Calculated properties

With PBEsol, we obtain for Hf3TaO (Pm-3m) (+4.5% uniaxial strain along [110], other dimensions held) (remark: without LO-TO splitting) a top zone-centre optical mode of 487 cm^-1. Calculations on YGa4ScN6 (P3m1) with GW (G₀W₀@PBE) yield a calculated bandgap energy of 2.95 eV.